Simulation summary

When USiO4 in I41/amd is calculated with Boltzmann equation in r2SCAN+U, the coherence fraction κ_C/κ_L at 600 K (r2SCAN+U, BTE) is 6.00 %, the r2SCAN+U Boltzmann-transport phonon thermal conductivity anisotropy factor (highest/lowest direction) at T = 600 K is 1.20 and the mean relative phonon linewidth at 600 K (BTE, r2SCAN+U) is 2.10 %.